Computed values

r2SCAN+D3(BJ)-ATM predicts that InGaAsP (space group P-4m2) (-1.5% uniaxial strain along [001]) has a strain energy per atom of 1.230 meV atom⁻¹ and an applied uniaxial stress (σ > 0 for tension) of -1.082 GPa.
DFT (r2SCAN) predicts that La2AlSi2 (space group Immm) (using the La2InSi2 cell parameters) has a resistivity ρ at 300 K of 80 μΩ·cm.
r2SCAN+D3(BJ) predicts that CdI2-type hafnium diselenide (remark: without LO-TO splitting) has a top zone-centre optical mode of 223 cm⁻¹.
DFT (r2SCAN) gives Ca2LaSc (space group P4mm) (remark: doubtful) an average band velocity magnitude at E_F of 1.633 10⁵ m/s.